DFT results

Li4FeNbTe2O12 in No. 1 / r2SCAN+U / closest Te–O contact distance: 1.88 angstrom / closest Li–O contact distance: 1.91 angstrom / closest Nb–O contact distance: 1.93 angstrom / closest Fe–O contact distance: 1.95 angstrom
PbCuF6 in No. 2 / DFT (r2SCAN) / hole effective mass at 23° from [01−1]: 3.1 m_e / mh* (16° from a): 7.1 m_e / hole effective mass at 5° from [1−1−1]: 8.5 m_e
SrRh2Sb2 in No. 139 / DFT (r2SCAN) / electric field gradient Vzz at Sr: -2.06 ×10²¹ V/m² / Sr-site field-gradient asymmetry parameter: 0.00 / unsigned quadrupole coupling constant (QCC) of Sr: 15.2 MHz / highest nuclear quadrupole resonance frequency of strontium: 2.53 MHz / electric field gradient Vzz at Rh: -2.27 ×10²¹ V/m² / Rh-site field-gradient asymmetry parameter: 0.00
Ti3SnC in No. 63 / DFT (r2SCAN) / calculated electronic band gap: 0.0 eV
HfIrZn11 in No. 12 / DFT (r2SCAN) / average QTAIM atomic volume of Hf: 16.3 Å3 / average QTAIM atomic volume of Ir: 20.4 Å3 / average QTAIM atomic volume of Zn: 13.9 Å3
NbPd6Cu in No. 123 / DFT (r2SCAN) / C11: 296 GPa / C12: 111 GPa / C13: 168 GPa / C33: 254 GPa / C44: 110 GPa / C66: 32.2 GPa
LaPdCuP2 in No. 119 / DFT (r2SCAN) / L* value: 74 / a* coordinate in CIELAB color space: -2 / CIE b*: -1 / CIE 1976 a,b chroma: 3
LaCo2Al in No. 194 / DFT (r2SCAN) / Al 3p electron count per atom (filled states): 2.5 / mean energy of the filled aluminum 3p states measured from the Fermi level: -2.64 eV
K2BaPuF8 in No. 119 / r2SCAN+U / electric field gradient Vzz at Ba: -4.66 ×10²¹ V/m² / Ba-site field-gradient asymmetry parameter: 0.48 / unsigned quadrupole coupling constant (QCC) of Ba: 26.6 MHz / highest nuclear quadrupole resonance frequency of barium: 13.8 MHz / electric field gradient Vzz at F: 5.22 ×10²¹ V/m² / F-site field-gradient asymmetry parameter: 0.04
Rb2NaMgF6 in No. 225 / DFT (r2SCAN) / net magnetic moment μ: 0.1 μB/atom
Rb3LiNp2S6 in No. 12 / r2SCAN+rVV10 / ΔE to next VB (same spin): 0.00 eV
Sc4MgC2Se in No. 187 / DFT (r2SCAN) / electric field gradient Vzz at Se: 7.31 ×10²¹ V/m² / Se-site field-gradient asymmetry parameter: 0.00